- Ni5Si (Cmmm), (010) surface, 20.4 Å film: hybrid DFT (HSE06) (remark: doubtful: it includes the strain energy of another functional's geometry) surface energy σ 2.48 J m-2
- IrNi (I41/amd), (100) surface, 7.3 Å film: DFT (PBEsol) surface energy σ 3.00 J m-2
- rhombohedral In2Al5As6Sb (R3m), Si at the As position (site 3 of 6), 16.7% Si-doped: r2SCAN+D3(BJ) (remark: doubtful) total spin magnetic moment of the cell 0.102 μ_B, maximum spin magnetic moment on a single atom 0.059 μ_B
- monoclinic Ba2V2O7(110) slab (C2/m), t_film = 6.2 Å: PET-OMAD-S (machine-learned potential) (remark: doubtful: the cells may differ in a second way, such as a distortion that only some of them made, so their differences needn't come from the stated change) surface energy σ 0.46 J m-2
- cubic V3W5 (Im-3m): BEEF-vdW DOS within ~0.4 eV of EF 0.656 states/eV per atom
- orthorhombic Ti2TaRu3 (Cmmm): DFT (PBEsol) DOS within ~0.2 eV of EF 0.640 states/eV per atom
- orthorhombic Pd2Ge3 (Pnma): DFT (r2SCAN) formation energy from the elements -0.26 eV atom⁻¹
- orthorhombic BaMgAl2Si (Imm2): DFT (PBEsol) formation energy from the elements -0.28 eV atom⁻¹
- monoclinic HfZrTaNbSn2 (C2): PET-OMat-S (machine-learned potential) incompressibility 127 GPa
- monoclinic Ag2F5 (C2/c): DFT (r2SCAN) (remark: doubtful: it relaxed to a cell whose proportions differ from the given one's by over 8%) DOS within ~0.4 eV of EF 0.349 states/eV per atom
- orthorhombic Sc2InN (Cmcm): HSE12 computed E_gap 0.00 eV
- trigonal V2PdAgS4 (P-3m1): DFT (PBEsol) formation energy from the elements -0.81 eV atom⁻¹